GdBi2O4Cl [P4/mmm]; PBE; formation energy from the elements -2.00 eV per atom
GeLuPd [Pnma]; r2SCAN; calculated density 10.59 g cm⁻³; formation energy ΔEcp relative to the most competing phases 9 meV per atom; cohesive energy Ec 5.09 eV per atom; density of states at the Fermi energy 0.40 per eV per atom